First-principles data

ωB97X-D3(BJ) run on product complex of the gas-phase protolysis Ir(EtCp)(CO)2 + CH3OH → Ir(CH3O)(CO)2 + EtCpH, singlet; EtCpH: 1-ethylcyclopentadiene finished: H-C distance (bond that the reaction forms) = 1.10 Å, H-C Mayer bond order (bond that the reaction forms) = 0.92